Simulation summary

## CoCuK2H6 (P-3m1)
r2SCAN meta-GGA results
elastic stiffness coefficient c33: 169.3 GPa
elastic stiffness coefficient c44: 7.01 GPa
Voigt-Reuss-Hill Poisson ratio ν_VRH: 0.265
aggregate compressional wave velocity V_P: 4.430 km/s
polycrystalline shear wave velocity: 2.505 km/s
Debye temperature Θ_D from the average sound velocity: 357.0 K

## NbZrF6 (Fm-3m)
r2SCAN meta-GGA results
remark: doubtful: a missing or small moment may come from starting with too little spin, or none
mean density of states in a window of roughly ±0.2 eV centred on E_F: 1.148 states/eV per atom

## Sr3AsClBr2 (P4/mmm), +0.5% biaxial strain in the (001) plane
DFT (PBEsol) results
CBM effective mass: 0.38 mₑ

## K3SbO4 (P-43n), -4.5% biaxial strain in the (001) plane
SCAN results
CBM effective mass: 0.49 mₑ